First-principles data

According to r²SCAN+rVV10, Sr₄CoNi₃Ga₈ (Cm) has an E_f of -0.4 eV atom⁻¹.
According to GFN1-xTB (tight binding), In₄AlP₄Sb (Imm2) (+1.5% biaxial strain in the (001) plane) has a volume per atom of 27 Å^3/atom.
According to GGA-PBEsol, LiNbFeSn (F-43m) (+0.5% biaxial strain in the (001) plane) has a volume per atom of 14 Å^3/atom.
According to r²SCAN, Pt₅Al (P4/mmm) has a volume per atom of 15 Å^3/atom.
According to r²SCAN+D3(BJ), Ga2Sc2Se3Te3 (P2/m) has a mean distance between the scandium site and the 6 closest atoms of 2.782 Å.
At the r²SCAN level, GeO₂ (I4/m) (remark: doubtful) shows an orientationally averaged effective hole mass (harmonic average) of 7.059 m₀.
At the PBEsol+SOC level, NbMoO₅ (P4/n) (on the lattice of VMoO5) shows a calculated electronic band gap of 0.0 eV.
At the MACE-MPA-0 (machine-learned potential) level, Ti₄Pt₂Si₃Ge (Amm2) shows a softest optical mode frequency at q = 0 (negative if unstable) of 60.48 cm-1.
At the SevenNet-l3i5 (machine-learned potential) level, VNi2Si2 (I4/mmm) shows a volume per atom of 13 Å^3/atom.
According to GAM, SrNiMnGe2 (I-4m2) (-1% biaxial strain in the (110) plane) has an electronic density of states near the Fermi level (within about 0.2 eV) of 0.512 states/eV per atom, a spin polarization near EF of 19.43 % and a highest spin moment of any atom of 3.660 Bohr magnetons.
At the AM05 level, ZrTaNb₆ (Amm2) (+1.2% shear strain between [001] and [010]) shows an electronic density of states near the Fermi level (within about 0.2 eV) of 1.530 states/eV per atom.
According to PET-OMat-S (machine-learned potential), Ag₂CdBr₂I₂ (P1) has a softest optical mode frequency at q = 0 (negative if unstable) of 27.93 cm-1.
According to PET-OMat-S (machine-learned potential), CaMgSb (I4/mmm) has a modulus of rigidity (Hill average) of 28.67 GPa, an E_VRH of 70.05 GPa, an elastic tensor component C11 of 77.53 GPa, an elastic tensor component C12 of 35.74 GPa, an elastic tensor component C13 of 15.97 GPa and an elastic tensor component C33 of 87.75 GPa.
According to vdW-DF2, Y₆As₂SbBi₃ (C2/m) (at 4 GPa) has an electronic density of states near the Fermi level (within about 0.4 eV) of 0.159 states/eV per atom.
Experimentally, MgLa (Pm-3m) has a formation enthalpy of -24.3 kJ/mol, or -0.126 eV/atom (β-brass type, 292 K). According to PET-MAD-S 1.6 (machine-learned potential), CsCl-type MgLa has an E_f of -0.1 eV atom⁻¹.
According to HSE, NaLiRaSnS₄ (I-4) has a volume per atom of 26 Å^3/atom.
According to PET-OMAD-S (machine-learned potential), ZrPt₂In (P4₂/mmc) has a modulus of rigidity (Hill average) of 30.36 GPa, an E_VRH of 84.98 GPa, a frequency of the highest optical mode at Γ in the computed cell of 236.0 cm-1, a relative energy E_rel (reference: Fm-3m ordering) of 89.60 meV per atom, a Poisson's ratio from the Hill-averaged bulk and shear moduli of 0.400 and a longitudinal acoustic velocity (polycrystalline average) of 3.637 km/s.
At the r²SCAN level, Ba₄CoCuSi₆ (Fmm2) shows a volume per atom of 25 Å^3/atom.
According to DFT-LDA, SnO (Pca21) (+3% uniaxial strain along [100]) has an orientationally averaged effective hole mass (harmonic average) of 0.936 m₀, a strain energy Es of 1.993 meV per atom and an axial stress under uniaxial loading (tensile positive) of 1.508 GPa.
According to PET-OMat-S (machine-learned potential), Pb₅Sn₃ (P4/mmm) has a softest optical mode frequency at q = 0 (negative if unstable) of 13.16 cm-1.
According to SG4, Ba₂Mg₂PBiO (Cm) has an average electron effective mass of 0.28 m₀.
According to GGA-PBEsol, PdFeCoNi (Pmmm) (at 3 GPa) (remark: doubtful: the run may have ended in a false, metastable or unconverged electronic or spin state) has an electronic density of states near the Fermi level (within about 0.4 eV) of 1.351 states/eV per atom, a spin polarization near EF of -26.57 % and a highest spin moment of any atom of 2.849 Bohr magnetons.
At the r²SCAN level, PdNi₆Au₂In₃ (P3m1) (remark: doubtful: it includes the strain energy of another functional's geometry) shows an E_f of 0.0 eV atom⁻¹.
At the r²SCAN level, Mg₄WTe₃O₁₆ (C2) (-1% biaxial strain in the (001) plane) shows a strain energy Es of 2.210 meV per atom and a mean in-plane stress (negative in compression) of -2.946 GPa.
According to GGA-PBEsol, Sc₅Ga₃N₈ (C222) (remark: doubtful) has an average electron effective mass of 0.38 m₀.
According to HSE, In6N2P3Sb (Pm) (-0.5% biaxial strain in the (010) plane) has an electronic density of states near the Fermi level (within about 0.4 eV) of 0.057 states/eV per atom.
According to BLYP, D019 Ti₃In (P6₃/mmc) has an electronic density of states near the Fermi level (within about 0.2 eV) of 1.025 states/eV per atom.
According to vdW-DF, PbH₂S₂ (P-3m1) has a volume per atom of 23 Å^3/atom.
According to HSE12s, LiCd₃Ta₂Pd₁₈ (I4mm) has an electronic density of states near the Fermi level (within about 0.4 eV) of 0.420 states/eV per atom.
According to rev-vdW-DF2, CdSbO₂F (P2₁/m) (+1% uniaxial strain along [010]) has a volume per atom of 16 Å^3/atom.
At the SCAN level, orthorhombic IrSi shows a power reflection coefficient at 589 nm of 36.70 %, a refractive index at 589 nm of 3.732, a 589 nm extinction coefficient of 1.090, a refractive index at 193 nm of 2.663 and a 193 nm extinction coefficient of 2.268.
At the r²SCAN level, V₄WC₄N (R-3m) shows a bulk modulus B of 329 GPa.